wurtzite AlN (space group P63mc), Ca on Al's site next to Zr on Al's site, charge -1, spin 1/2, about Cs symmetry, nucleus: N with 4 Al at 1.92 to 1.95 Å and 1 Zr at 2.73 Å, 2.73 Å from the atom with the most spin
functional: HSE06
remark: rough, as it's sensitive to the k-mesh
¹⁴N Fermi contact hyperfine constant: 3.02 MHz
axial part b of the ¹⁴N hyperfine interaction (A∥ = a_iso + 2b): 0.75 MHz

gas-phase dissociative ionization e⁻ + Ti(OMe)4(AsH3) → Ti(OMe)4⁺ + AsH3 + 2 e⁻
functional: r2SCAN-D4//ωB97X-D3(BJ)
remark: not checked against measurements
thermochemical onset at 0 K: 8.66 eV

elementary step HCHO* → HCO* + H* on the Ru(0001) surface precovered by 1.9 chd nm⁻², 1.59 nm² cell, chd: 1,3-cyclohexadiene
functional: optB88-vdW//rev-vdW-DF2
remark: the same calculation in rev-vdW-DF2 missed its lab check on clean surfaces' barriers
activation barrier relative to the adsorbed reactant: 0.16 eV

octafluorocyclobutane adsorbed on GaN(0001), with OH on three in four of the top Ga atoms and H2O on the rest, molecular adsorption, coverage 0.95 nm⁻²
functional: ωB97M-V//r2SCAN+rVV10
remark: not checked against measurements; the slab has an unscreened polarization field; the surface is metastable, as it has a lower form
adsorption energy, defined as E(adsorbate/surface) − E(surface) − E(free adsorbate): -0.38 eV

bilayer of GaSe-type GaInS2 (S-In-Ga-S from the bottom) on SnSe2 in AbC BccB stacking, registry given bottom first, anions in caps, strained to a shared lattice constant a
functional: optB86b-vdW
remark: not checked against measurements
Δφ (electrostatic potential in vacuum, above minus below): 275.6 mV
frequency of the shearing vibration between rigid layers: 14.1 1/cm
rigid-layer LBM frequency: 27.5 1/cm

β-Ga2O3(-201) capped with amorphous Al2O3, Al atom (bonded to 3 O at 1.79 to 1.93 Å; 1.7 Å from the defect's centre; 2.5 Å into the amorphous Al2O3 from the interface) at an O vacancy (charge 0; 1.9 Å into the amorphous Al2O3 from the interface) in a stack
functional: r2SCAN ΔSCF on HSE06 geometries
remark: atoms' shifts narrowly missed their lab check; one small model of the interface; the glass has partly ordered; the frozen core made Al's shifts 12% off in test molecules
Al 2p XPS peak shift toward higher binding energy from the average position inside the amorphous Al2O3 before the defect is introduced: -0.79 eV

w-Al0.67Sc0.33N(0001) capacitor (Mo(110) electrodes, shorted, V = 0), 8 cation planes thick, ordered alloy with zigzag chains of the rarer cation, bcc Mo strained to fit the film, abrupt single-domain model, with 1/3 N added for each outermost cation at its top interface, polarized toward the top interface
functional: r2SCAN+rVV10
remark: not checked against measurements
out-of-plane E-field in the film (negative if depolarizing): 3.0 MV/cm

a-Ga-Zn-O (cation ratio Ga:Zn = 1:1), O atom (bonded to 3 Zn; to 1 Ga and 2 Zn without the defect; 3.20 Å from the defect) at an O vacancy holding two H (charge 0; as two H on metals; the missing O was bonded to 2 Ga and 1 Zn; nearest metals Ga at 1.7 Å, Ga at 2.9 Å, Ga at 3.1 Å, Zn at 3.6 Å and Ga at 3.7 Å)
functional: LAK on r2SCAN geometries
remark: such values missed their lab check; a learned potential made the glass; includes a lasting rearrangement of the glass; the sign means little, as η is near 1
¹⁷O C_Q: 3.41 MHz

free-standing (001) slab of antipolar orthorhombic (Pbca) ZrO2 with 6 cation layers, indexed on a 10.1 × 5.3 × 5.1 Å cell, bare, doped with 1 Al for Zr and 1 interstitial H per 53 Å² cell, dopants in the middle layers
functional: r2SCAN on r2SCAN+rVV10 geometries
remark: not checked against measurements; includes a lasting rearrangement of the host; includes a rearrangement of a face
dissolution energy of aluminium from α-alumina and H2O, with monoclinic ZrO2 as by-product: 0.833 eV per Al
absolute change in vacuum-level offset upon doping: 1.07 eV

pristine (-111) facet of m-HfO2, surface Hf atom (bonded to 6 O, and to C of the adsorbate; 1.4 Å below the adsorbate-free surface's top heavy atom) beside intact adsorbed Pt(MeCp)Me3, adsorbate coverage of 0.76 per nm²
functional: r2SCAN on r2SCAN+rVV10 geometries
ground-state partial charge on Hf from Bader analysis: 2.62 e
QTAIM charge of Hf in the presence of the core hole, including the hole's charge: 2.73 e

monoclinic gallium(III) oxide, H interstitial paired with a native O interstitial, spin-polarized, total moment 1 μB at charge state 0 and 0 μB at charge state -1, not the lowest-energy structure but a metastable one at charge state -1
functional: r2SCAN + one-dimensional multiphonon theory with HSE06 coupling
remark: one charge is never the lowest (negative U); the carrier changes its orbital on the way; depends on where the coupling is taken; such values missed their lab check badly, and real capture can be far faster
electron trapping cross-section at 300 K, direct multiphonon mechanism, trap charge 0 before capture: 5.9e-17 cm²

amorphous Hf2Si2O5N2, reaction Hf-O + H2 → Hf-H + H-O of one molecule with one Hf-O bond, at one 2.11 Å bond picked as typical, with the attacked Hf bonded to 4 O and 2 N, and the leaving O to 1 Si and 2 Hf at angles of 97° and 100° to the bond
functional: r2SCAN+rVV10
remark: not checked against measurements; a learned potential made the glass; other bonds change too; the search is unsure in glasses with a metal
E(pre-reaction complex) − E(empty glass) − E(free molecule): 0.33 eV

InSb (F-43m) with Si on 6.25% of the Sb sites (9.0×10²⁰ cm⁻³), periodic array of neutral dopants, at the undoped r2SCAN+rVV10 lattice
functional: r²SCAN
remark: not checked against measurements
average linear lattice strain if the cell were allowed to relax: -0.534 %
(Δa/a)/N_dopant: -5.92 Å^3
calculated ΔEg from dopant-induced strain only: 0.098 eV

amorphous SiO2 surface at a coverage of 4.1 F atoms per nm², O atom (bonded to C and Si; one of 3 alike) of intact adsorbed (3-aminopropyl)triethoxysilane, adsorbate coverage of 0.69 per nm²
functional: r2SCAN ΔSCF on r2SCAN+rVV10 geometries
remark: its lab check passed, but had no case like this; one small patch, and a learned potential made the glass; the surface is metastable, as it has a lower form
O 1s BE (vs. E_vac of the adsorbate-free surface, one-point calibration to experiment): 538.00 eV
ΔBE(O 1s) vs. the substrate peak: -0.80 eV
ΔBE_initial(O 1s) vs. substrate peak: -0.71 eV
relaxation contribution to the O 1s chemical shift with respect to the substrate peak: -0.09 eV

ceria (cerium dioxide), K interstitial, atoms exchanged with reservoirs of the pure elements
functional: HSE06
remark: a lower state may be missing; not checked against measurements
defect formation energy at mid-gap: 1.98 eV
energetically most favorable charge state, Fermi level halfway between VBM and CBM: 1 e
defect formation energy at the valence band maximum (q = +1): 0.17 eV
defect formation energy at the valence band maximum (q = 0): 3.11 eV

gas-phase reaction Sc(OMe)3 + NH3 → Sc(NH2)(OMe)2 + MeOH
functional: PBE0-D3(BJ)
remark: not checked against measurements; the saddle lies below the separated products; the reactants first form a complex; the barrier from the reactants' complex may be much higher
ΔS^‡ of the elementary step at 298 K and 1 bar, vs. separated reactants: -150 J/(mol K)

beta-silicon nitride, substitutional Al on the Si site paired with substitutional O on the N site, on N bonded to 3 Si at 1.73 Å on average, magnetization 1 μB per cell at charge -1 and 0 μB per cell at charge -2
functional: HISS
remark: one charge is never the lowest (negative U); the pair isn't bound at some charges; such values missed their lab check
emission FWHM at 0 K for hole capture in charge state -2: 0.66 eV

a-Al2O3 on a-InGaZnO4, Ga atom (bonded to 5 O at 1.81 to 2.21 Å; 3.7 Å from the defect's centre; 0.9 Å into the amorphous InGaZnO4 from the interface) at C on O's site with added H (charge +7; 4.6 Å into the amorphous InGaZnO4 from the interface) in a stack
functional: PBEsol ΔSCF on HSE06 geometries
remark: atoms' shifts narrowly missed their lab check; one small model of the interface; includes a wider rearrangement of the stack; an unsure alignment; atoms move off their sites
change in the same atom's Ga 2p binding energy on introducing the defect: 1.67 eV
initial-state part of the defect-induced Ga 2p BE shift (same atom, with vs. without the defect): 1.60 eV
final-state term of ΔEB(Ga 2p) relative to the same atom in the defect-free model: 0.07 eV

Ir(111) (clean surface), ordered monolayer of the thiol C7H8S (R-SH → RS* + ½ H2, R = benzyl)
functional: r2SCAN+rVV10 on rev-vdW-DF2 geometries
remark: this kind of calculation missed its lab check
surface coverage that minimizes the energy per molecule (out of 3.93, 4.49 and 5.24): 3.93 molecules/nm²

silicon carbide (space group F-43m), Ta substituting for Si at the C core of a 90° Shockley partial, Burgers vector 1/6⟨112⟩, line along ⟨110⟩, glide plane (111), core structure: glide set, with the double-period reconstruction, one defect per 12.3 Å of line
functional: r²SCAN
nearest-neighbour distance of Ta in the bulk, charge state +1: 2.02 Å
Löwdin charge of Ta in the bulk, charge state +1: 1.25 e

adlayer of acac on Al/Cu-terminated η2-CuAl(001) (axes b < c < a), 1.48 nm² cell, acac: acetylacetonate
functional: optB88-vdW//rev-vdW-DF2
remark: not checked against measurements; may be far too high, as forms that rebuild the surface were set aside
E_f/adsorbate (mean) at 4.7 per nm², gas references CH4, H2O and H2: 3.73 eV

the aqueous cleavage of the Ge-H bond of GeH2(GeH3)-H (a cluster model of germanium) by F⁻ with NH4⁺, 3 further explicit waters, etchant at 1 mol/L, its parts already together, direct path with no adduct
functional: PBE0-D3(BJ)/SMD//B3LYP-D4
remark: this method missed its lab check
complexation free energy at 25 °C (reactant complex minus separated reactants): 26.2 kJ/mol
ΔG‡ vs. separated reactants (Ge–F formation, Ge–H cleavage, H transfer, 25 °C): 141.3 kJ/mol
Gibbs free energy of the product complex relative to the separated reactants at 25 °C: 55.6 kJ/mol

Sn_Ga near the a-HfO2/a-InGa3Zn2O8 interface, 1.4 Å into the amorphous InGa3Zn2O8 from interface 1, at a site bonded to 5 O, Fermi level at the VBM of amorphous InGa3Zn2O8, against grey Sn and α-Ga
functional: HSE06
remark: one site in one model; includes a wider rearrangement of the stack; a lower state of another sort isn't counted; not converged with the cell's size; a hybrid's energy for a metal is a doubtful reference; not checked against measurements
E^f (q = +1): -1.91 eV

hydroxylated α-Al2O3(0001) surface (15.3 bridging OH nm⁻²), reaction O-H* + NiCp2 → O-Ni(C5H5)* + CpH (first ligand exchange), lateral cell area of 1.37 nm²
functional: transition-state theory on HSE06-D3(BJ)//r2SCAN+rVV10
remark: r2SCAN+rVV10 missed its lab check on barriers
log₁₀ of the first-order rate constant for reaction from the adsorbed state, in s⁻¹, at 100 °C: -10.5
log₁₀ of the first-order rate constant for reaction from the adsorbed state, in s⁻¹, at 200 °C: -5.5
log₁₀ of the first-order rate constant for reaction from the adsorbed state, in s⁻¹, at 300 °C: -2.2
log₁₀ of the first-order rate constant for reaction from the adsorbed state, in s⁻¹, at 400 °C: 0.1